DFT results

Pb incorporated on the Hf sublattice in hafnium silicide (Hf<sub>2</sub>Si) (space group #140) (1 out of 16) was studied in rev-vdW-DF2 (remark: doubtful: it includes the strain energy of another functional's geometry), where its substitution energy equals 2.41 eV.

Within r2SCAN meta-GGA, Cr substituting for Mn in MnPtSe4 (space group C2/m) (1 in 6) (remark: not the ground state; doubtful: it includes the strain energy of another functional's geometry) is found to have a substitution energy of -0.18 eV.